{"compound": "LiNbRuGe", "space_group": "F4̄3m", "method": "r²SCAN", "elastic stiffness constant C44 [GPa]": 116.7, "Poisson's ratio νH in the Hill approximation": 0.300, "longitudinal acoustic velocity (polycrystalline average) [km s⁻¹]": 6.025, "transverse elastic wave velocity in the polycrystal [km s⁻¹]": 3.220, "θD from the mean sound velocity [K]": 443.2}
{"compound": "InBi₄Se₇", "space_group": "P3̄m1", "method": "GFN1-xTB (tight binding)", "elastic stiffness constant C44 [GPa]": 18.27, "Poisson's ratio νH in the Hill approximation": 0.343}
{"compound": "V₂AuAl", "space_group": "I4/mmm", "system": "constrained to the Ta₂AuAl lattice", "method": "PET-MAD-S 1.6 (machine-learned potential)", "elastic stiffness constant C44 [GPa]": 62.89, "Poisson's ratio νH in the Hill approximation": 0.268}
{"compound": "La₂CoAuC", "space_group": "P4/mmm", "method": "r²SCAN", "elastic stiffness constant C44 [GPa]": 22.54, "Poisson's ratio νH in the Hill approximation": 0.322, "longitudinal acoustic velocity (polycrystalline average) [km s⁻¹]": 4.229, "transverse elastic wave velocity in the polycrystal [km s⁻¹]": 2.167, "θD from the mean sound velocity [K]": 262.1}
{"compound": "TiAgNiGa", "space_group": "F4̄3m", "method": "PBEsol", "elastic stiffness constant C44 [GPa]": 68.32, "Poisson's ratio νH in the Hill approximation": 0.427}
{"compound": "Sc₄NiPt₂Pd", "space_group": "R3̄m", "method": "MACE-MPA-0 (machine-learned potential)", "elastic stiffness constant C44 [GPa]": 37.30, "Poisson's ratio νH in the Hill approximation": 0.347, "longitudinal acoustic velocity (polycrystalline average) [km s⁻¹]": 4.458, "transverse elastic wave velocity in the polycrystal [km s⁻¹]": 2.156, "θD from the mean sound velocity [K]": 278.1}
{"compound": "Ag₂Cu₂TiS₄", "space_group": "I4̄2m", "method": "PET-OMat-S (machine-learned potential)", "elastic stiffness constant C44 [GPa]": 20.81, "Poisson's ratio νH in the Hill approximation": 0.319, "longitudinal acoustic velocity (polycrystalline average) [km s⁻¹]": 4.404, "transverse elastic wave velocity in the polycrystal [km s⁻¹]": 2.270, "θD from the mean sound velocity [K]": 278.0}
{"compound": "BaSr2SnO", "space_group": "P4/mmm", "method": "MACE-MPA-0+D3(BJ) (machine-learned potential)", "elastic stiffness constant C44 [GPa]": 32.27, "Poisson's ratio νH in the Hill approximation": 0.209, "longitudinal acoustic velocity (polycrystalline average) [km s⁻¹]": 4.232, "transverse elastic wave velocity in the polycrystal [km s⁻¹]": 2.568, "θD from the mean sound velocity [K]": 276.0}